First-principles data

Q: What does DFT-r2SCAN give for CrSiP2ON5 (Cm)?
A: The B0 is 261 GPa.

Q: What does DFT-r2SCAN give for CoSc6N4 (I4/mmm)?
A: The B0 is 156 GPa.

Task: estimate the r2SCAN+rVV10 result for In4GaAl3Te8I4Br4 (P3m1).
Answer: B0 20 GPa

Q: What does DFT-r2SCAN give for RuRhAl4 (P4/mmm)?
A: The B0 is 177 GPa.

Q: What does DFT-r2SCAN give for GaGeSbO6 (P42nm)?
A: The B0 is 228 GPa.

Q: What does DFT-r2SCAN give for Ba4Zr3TeO12 (Im-3m)?
A: The B0 is 155 GPa.

Task: estimate the DFT-r2SCAN result for LaIrPt2Si (P4mm).
Answer: B0 164 GPa

Q: What does DFT-r2SCAN give for La2Bi4O9 (C2)?
A: The B0 is 78 GPa.

Q: What does r2SCAN+U give for Cu6SnTa6SiO22 (R-3)?
A: The B0 is 221 GPa.

Q: What does DFT-r2SCAN give for Cs4Pt3S5 (R-3)?
A: The B0 is 23 GPa.

Task: estimate the DFT-r2SCAN result for Be18Si5C14 (P-4m2).
Answer: B0 213 GPa

Task: estimate the r2SCAN+rVV10 result for Ga8Bi3Sb5 (P-4).
Answer: B0 51 GPa